Formula	System	Method	Remark	Result
OH-terminated a-SiO2, 4.1 OH/nm²	etch step (*O)2Si(OH)2 + HF(g) → (*O)2SiF(OH) + H2O(g) (HF replacing OH), starting geometry around one Si atom: Si-O bonds of 1.60, 1.63, 1.64 and 1.64 Å, in a cell of 1.45 nm²	HSE06-D3(BJ)//r2SCAN+rVV10	r2SCAN+rVV10 missed its lab check on barriers; one patch of a glass that a learned potential made; one site of one small amorphous model; the surface is metastable, as it has a lower form	intrinsic activation energy (relative to the adsorbed reactant) 0.93 eV; transition-state energy relative to the separated reactants 0.37 eV; Ea,rev (from the adsorbed products) 0.62 eV
adatom-reconstructed clean Si(111)-2×2	reaction SiH3CH3(g) → SiH2CH3* + H* (dissociative adsorption; SiH2CH3 goes to the Si rest atom and H to the Si adatom) at an adatom and the nearest rest atom (bare Si and bare Si), surface cell area 1.54 nm²	HSE06-D3(BJ)//r2SCAN+rVV10	r2SCAN+rVV10 missed its lab check on barriers	activation barrier from the adsorbed state 0.77 eV; transition-state energy relative to the separated reactants 0.32 eV; reverse barrier 2.54 eV; overall kinetic barrier (largest cumulative energy climb between any state and a later one) 0.77 eV